Calculated properties

Formula  Case  Functional  Remark  Result
dissociation of adsorbed SiH2OCH3 into adsorbed CH3O and SiH2 on Si-terminated ZrSi2(021) (lattice parameters c < a < b)  -  RPBE//rev-vdW-DF2  not checked against measurements  Δ_rE for separately adsorbed species -0.37 eV
gas-phase ion-pair formation e⁻ + MeCHO → CH3CO⁺ + H⁻ + e⁻  parent molecule: acetaldehyde  CCSD(T)//ωB97X-D3(BJ)  not checked against measurements  reaction threshold energy from thermochemistry at 0 K 9.98 eV